compound, symmetry, case, functional, remark, total-energy difference E − E_P4/nmm [meV atom⁻¹]
CsCl-type RuSi, Pm-3m, -, PET-OMat-S (machine-learned potential), -, -137.4
FeAlGe, P42/mmc, -, AM05, doubtful: it includes the strain energy of another functional's geometry, 79.24
ordered InAs0.5Sb0.5, P4/nmm, starting from the Pmmn structure, TPSS, doubtful: it includes the strain energy of another functional's geometry, -0.06
SnS, Pmn21, -, r2SCAN+rVV10, doubtful: it relaxed to a cell whose proportions differ from the given one's by over 8%, -84.07
SnTe3, Cmcm, -, LDA (VWN), doubtful: it includes the strain energy of another functional's geometry, 30.36
HfZrAg, P4/mmm, -, LDA, doubtful: it includes the strain energy of another functional's geometry, -0.21